HSEsol predicts that Zr<sub>4</sub>CO in P2/m, no. 10 has a lowest optical phonon at the zone centre (negative if imaginary) of 123.3 cm⁻¹.
PET-OMAD-S (machine-learned potential) predicts that intermetallic NbCo<sub>2</sub>Cu in Fm-3m, no. 225 has a lowest optical phonon at the zone centre (negative if imaginary) of 196.4 cm⁻¹.
DFT (PBEsol) gives iron germanium sulfide in I-42m, no. 121 a lowest optical phonon at the zone centre (negative if imaginary) of 103.7 cm⁻¹.
SevenNet-l3i5 (machine-learned potential) predicts that intermetallic Ta<sub>4</sub>NiCo in I422, no. 97 (+1% uniaxial strain along [001]) has a lowest optical phonon at the zone centre (negative if imaginary) of 74.72 cm⁻¹.
DFT (PBEsol) gives anatase-type TaNO (-4.5% biaxial strain in the (001) plane) a lowest optical phonon at the zone centre (negative if imaginary) of 74.32 cm⁻¹.
optB88-vdW predicts that OsPdAs (osmium palladium arsenide) in F-43m, no. 216 has a lowest optical phonon at the zone centre (negative if imaginary) of 178.5 cm⁻¹.
PET-OMat-S (machine-learned potential) gives intermetallic NbW<sub>2</sub>Mo<sub>9</sub> in Immm, no. 71 (+0.75% biaxial strain in the (010) plane) a lowest optical phonon at the zone centre (negative if imaginary) of 129.0 cm⁻¹.
DFT (PBEsol) predicts that intermetallic Mg<sub>4</sub>Pd<sub>2</sub>GaAl in P-6m2, no. 187 has a lowest optical phonon at the zone centre (negative if imaginary) of 82.21 cm⁻¹.
DFT (PBEsol) predicts that TiAlO3 in R-3 (+0.5% biaxial strain in the (0001) plane) has a lowest optical phonon at the zone centre (negative if imaginary) of 56.78 cm⁻¹.
MACE-MPA-0 (machine-learned potential) predicts that Ba<sub>4</sub>SiGeTe<sub>4</sub>Se<sub>4</sub> in Pm, no. 6 has a lowest optical phonon at the zone centre (negative if imaginary) of -43.58 cm⁻¹.
HSE06 hybrid DFT gives BaCu<sub>2</sub>P<sub>4</sub> (barium copper phosphide) in Fddd, no. 70 (on the lattice of BaAu2P4) a lowest optical phonon at the zone centre (negative if imaginary) of -27.53 cm⁻¹.
MACE-MPA-0 (machine-learned potential) gives intermetallic SrNiZnGa in R3m, no. 160 (on the lattice of SrAgZnGa) a lowest optical phonon at the zone centre (negative if imaginary) of 51.33 cm⁻¹.
PET-OMat-S (machine-learned potential) predicts that intermetallic Nb<sub>10</sub>CoRh in C2/m, no. 12 (-3% biaxial strain in the (100) plane) has a lowest optical phonon at the zone centre (negative if imaginary) of 67.10 cm⁻¹.
HSEsol+SOC gives In2Te in P-3m1 a lowest optical phonon at the zone centre (negative if imaginary) of 71.28 cm⁻¹.
r2SCAN meta-GGA gives CTi<sub>2</sub> in P-3m1, no. 164 a lowest optical phonon at the zone centre (negative if imaginary) of 252.5 cm⁻¹.
r2SCAN meta-GGA gives Ge7Si3 in R3m (+0.8% biaxial strain in the (11-20) plane) a lowest optical phonon at the zone centre (negative if imaginary) of 55.02 cm⁻¹.
HSE06 hybrid DFT gives CsRbIn<sub>2</sub>O<sub>2</sub> (cesium rubidium indium oxide) in Cm, no. 8 a lowest optical phonon at the zone centre (negative if imaginary) of 46.49 cm⁻¹.
r²SCAN+D3(BJ) predicts that rhombohedral bismuth telluride (+1.5% uniaxial strain along [11-20]) has a lowest optical phonon at the zone centre (negative if imaginary) of 38.25 cm⁻¹.
SevenNet-l3i5 (machine-learned potential) gives intermetallic NiPtCu<sub>8</sub> in P2/m, no. 10 a lowest optical phonon at the zone centre (negative if imaginary) of 50.19 cm⁻¹.
rVV10 predicts that SiSSe in C2/m, no. 12 (at 3 GPa) has a lowest optical phonon at the zone centre (negative if imaginary) of 91.02 cm⁻¹.
PET-OMAD-S (machine-learned potential) gives Nb4Ru3Al in P4/mmm a lowest optical phonon at the zone centre (negative if imaginary) of 59.74 cm⁻¹.
DFT (PBEsol) gives La<sub>3</sub>Y<sub>3</sub>InGa<sub>2</sub>Ge<sub>3</sub> in C2, no. 5 (+3% biaxial strain in the (001) plane, other dimensions held) a lowest optical phonon at the zone centre (negative if imaginary) of 63.45 cm⁻¹.
r2SCAN meta-GGA predicts that Si<sub>4</sub>C<sub>3</sub>Ge in Pmm2, no. 25 (at 12 GPa) has a lowest optical phonon at the zone centre (negative if imaginary) of 149.5 cm⁻¹.
MACE-MPA-0 (machine-learned potential) gives PdV<sub>2</sub>O<sub>6</sub> (palladium vanadium oxide) in P-1, no. 2 (on the lattice of CuV2O6) a lowest optical phonon at the zone centre (negative if imaginary) of 96.50 cm⁻¹.